First-principles data

Calculations on La5AcIn2 (space group P4/mmm) with PBEsol with the coupling to phonons yield a Sommerfeld coefficient γ of 76.23 mJ/(mol K²).
Calculations on ThZrP2 (space group R-3m) with PBEsol with the coupling to phonons yield a Sommerfeld coefficient γ of 6.11 mJ/(mol K²).
With PBEsol with the coupling to phonons, we obtain for ScZr2Sn (space group P4/mmm) a Sommerfeld coefficient γ of 23.14 mJ/(mol K²).
Calculations on Y3ScS2 (space group P4mm) with PBEsol with the coupling to phonons yield a Sommerfeld coefficient γ of 11.36 mJ/(mol K²).
Calculations on LaThPt2Si2 (space group P-6m2) with PBEsol with the coupling to phonons yield a Sommerfeld coefficient γ of 22.09 mJ/(mol K²).
With PBEsol with the coupling to phonons, we obtain for L12 YAl3 (space group Pm-3m) a Sommerfeld coefficient γ of 3.50 mJ/(mol K²).
With PBEsol with the coupling to phonons, we obtain for Ba2ZnAlGe2 (space group P3m1) a Sommerfeld coefficient γ of 16.10 mJ/(mol K²).
Calculations on Au2HfIn (space group Fm-3m) with PBEsol with the coupling to phonons yield a Sommerfeld coefficient γ of 3.87 mJ/(mol K²).